Formula  Symmetry  Method  Result
Ca₂HgNP  P4/mmm, tetragonal  PBEsol  elastic constant C33 155.8 GPa; elastic constant C44 38.23 GPa; Poisson's ratio (Hill average) 0.254; longitudinal speed of sound in a polycrystal 4.865 km/s; transverse speed of sound in a polycrystal 2.792 km/s; elastic Debye temperature 344.0 K
S₃Te₂Zn₅  R3m, rhombohedral  PBEsol  elastic constant C33 120.7 GPa; elastic constant C44 24.20 GPa; Poisson's ratio (Hill average) 0.302; longitudinal speed of sound in a polycrystal 4.504 km/s; transverse speed of sound in a polycrystal 2.400 km/s; elastic Debye temperature 282.6 K
CCuS₂Ta₂  P3m1, trigonal  PBEsol  elastic constant C33 321.7 GPa; elastic constant C44 70.40 GPa; Drude plasma energy (mean over directions) 4.170 eV; Drude plasma energy (in the basal plane) 4.945 eV; Drude plasma energy (along c) 1.804 eV; resistivity times mean free path, ρλ (mean over directions) 18.92 10⁻¹⁶ Ω m²
BaCaSbF  P4/nmm  BEEF-vdW  elastic constant C33 35.78 GPa; elastic constant C44 12.70 GPa; Poisson's ratio (Hill average) 0.295; longitudinal speed of sound in a polycrystal 3.328 km/s; transverse speed of sound in a polycrystal 1.793 km/s; elastic Debye temperature 189.9 K
Bi₂SbY₃  P3̄m1, trigonal  PBEsol  elastic constant C33 88.48 GPa; elastic constant C44 51.62 GPa; Poisson's ratio (Hill average) 0.266; longitudinal speed of sound in a polycrystal 3.775 km/s; transverse speed of sound in a polycrystal 2.130 km/s; elastic Debye temperature 227.6 K
BaGaZn  P6₃/mmc, hexagonal  PBEsol  elastic constant C33 56.79 GPa; elastic constant C44 13.56 GPa; Drude plasma energy (mean over directions) 4.451 eV; Drude plasma energy (in the basal plane) 5.120 eV; Drude plasma energy (along c) 2.647 eV; resistivity times mean free path, ρλ (mean over directions) 13.66 10⁻¹⁶ Ω m²
IrCuAl4  R-3m  HSE06  elastic constant C33 193.3 GPa; elastic constant C44 35.78 GPa; Poisson's ratio (Hill average) 0.325; longitudinal speed of sound in a polycrystal 5.270 km/s; transverse speed of sound in a polycrystal 2.686 km/s; elastic Debye temperature 352.1 K
SrAg2GaGe  I4mm  r²SCAN  elastic constant C33 106.9 GPa; elastic constant C44 34.96 GPa; Poisson's ratio (Hill average) 0.296; longitudinal speed of sound in a polycrystal 3.980 km/s; transverse speed of sound in a polycrystal 2.141 km/s; elastic Debye temperature 255.6 K